1. orthorhombic Ta3GaC (Cmcm): DFT (r2SCAN) calculated energy gap 0.00 eV
2. cubic Ti3WN4 (Pm-3m): r2SCAN, for the best-conducting or the mean polarisation (remark: above a zero of ε1 at 3.15 eV that is too damped to count) energy of the lowest-lying plasmon mode for the most conducting or the mean polarization 16.20 eV
3. cubic antiperovskite manganese copper nitride, (210) face: DFT (r2SCAN) specific surface energy 1.81 J/m2
4. trigonal Ti3PO2 (P-3m1): DFT (r2SCAN) largest atom-resolved magnetic moment 0.82 μ_B, μ0M 0.00 T, magnitude of the spin polarization at the Fermi level 0.00 %, energy change from FM to the most stable non-FM ordering -22 meV per magnetic atom
5. Ti5C3As2 (R-3m): DFT (r2SCAN) calculated energy gap 0.00 eV
6. Ga2(C8H22N2)(PO4)2F2 (P-1), no spin: r2SCAN+D4 mass per unit volume 1.99 g/cc
7. monoclinic CaAgZn (C2/m), (11-2) face: DFT (r2SCAN) WF 3.27 eV
8. cubic SrLa2O4 (Fd-3m): hybrid DFT (HSE06) calculated minimum direct band gap 5.16 eV, mass per unit volume 5.22 g/cc, energy above the lowest-energy combination of other phases 61 meV/atom